{"compound": "Rh2In2Sn", "space_group": "P-3m1", "system": "+3% biaxial strain in the (0001) plane", "method": "r²SCAN", "cell parameter a [Å]": 4.593, "c [Å]": 5.446, "mass density [g/cm^3]": 9.248, "avg. NN distance r_NN [Å]": 2.728, "shortest Rh nearest-neighbour distance [Å]": 2.720, "first-shell Rh bond distance (max.) [Å]": 3.064}
{"compound": "HfTe2", "space_group": "P63mc, No. 186", "system": "(0001)-plane biaxial strain: +1%", "method": "r²SCAN+rVV10", "cell parameter a [Å]": 4.011, "c [Å]": 13.68, "mass density [g/cm^3]": 7.556, "avg. NN distance r_NN [Å]": 2.890, "shortest Hf nearest-neighbour distance [Å]": 2.888, "first-shell Hf bond distance (max.) [Å]": 2.893}
{"compound": "Ti6N", "space_group": "P-31m, No. 162", "system": "(0001)-plane biaxial strain: +1%", "method": "r²SCAN", "cell parameter a [Å]": 5.166, "c [Å]": 4.724, "mass density [g/cm^3]": 4.580, "avg. NN distance r_NN [Å]": 2.079, "shortest Ti nearest-neighbour distance [Å]": 2.079, "first-shell Ti bond distance (max.) [Å]": 2.079}
{"compound": "TaF2Cl2", "space_group": "P2/c, No. 13", "system": "at p = 4.5 GPa", "method": "r²SCAN+rVV10", "cell parameter a [Å]": 3.980, "lattice constant b [Å]": 7.996, "c [Å]": 5.116, "mass density [g/cm^3]": 5.912, "avg. NN distance r_NN [Å]": 2.117, "mean distance d_avg of the 6 nearest atoms from the Ta site [Å]": 2.138}